{"compound": "TlLu7Ge4O20", "space_group": "Pc", "system": "gap: HSE06", "method": "the Bethe-Salpeter equation (on r²SCAN's bands, from HSE06's gap)", "first optically allowed excitonic transition energy (using the HSE06 bandgap) [eV]": 3.41}
{"compound": "tetragonal ScZr2Pt2", "space_group": "I4/mmm", "method": "GGA-PBEsol", "D_calc [g/cm3]": 11.09, "energy above the convex hull of competing phases [meV per atom]": 49, "DOS(EF) [per eV per atom]": 0.52}
{"compound": "monoclinic La2CdAs4", "space_group": "Cm", "method": "r²SCAN", "formation energy from the elements [eV/atom]": -1.08}
{"compound": "tetragonal La5RhTe4", "space_group": "P4/nmm", "method": "GGA-PBEsol", "formation energy from the elements [eV/atom]": -1.36}